Computed values

compound; symmetry; case; theory; remark; result; expt.
SnIBr; Pnma; -; r2SCAN+rVV10; -; ΔHf -0.69 eV atom⁻¹; -
AgAl3Sb2Te2; P-4m2; -; r²SCAN; -; "D_calc 4.74 g/cm^3; energy relative to the most stable decomposition products 15 meV per atom; cohesive energy per atom 3.24 eV atom⁻¹"; -
B4Ti3Zn; Pmmm; -; r²SCAN; -; "D_calc 5.17 g/cm^3; energy relative to the most stable decomposition products 14 meV per atom; cohesive energy per atom 5.91 eV atom⁻¹; D(EF) 0.18 per eV per atom"; -
F2Fe2OSe2Sr2; I4/mmm; Al_i center; r²SCAN; with the framework broken; Eb of one added Al atom -1.65 eV; -
(023) AgS2Y4 surface; Cmcm; -; r²SCAN; -; work function φ 3.18 eV; -
Ba8O32RuSr23; Pmmm; -; r²SCAN; -; "max. atomic moment 2.30 μ_B; magnetization 0.00 T; magnetic energy difference ΔE = E_other − EFM (lowest-energy other order) -4 meV per magnetic atom"; -
Ni3PtSi4; P2_1/m; -; r²SCAN; -; calculated Eg 0.00 eV; -
Sc5Si3; P6_3/mcm; -; r2SCAN+rVV10; -; "D_calc 3.29 g/cm^3; energy relative to the most stable decomposition products -90 meV per atom; cohesive energy per atom 5.26 eV atom⁻¹; D(EF) 0.59 per eV per atom"; density = 3.3 g/cm³ (Mn5Si3 type)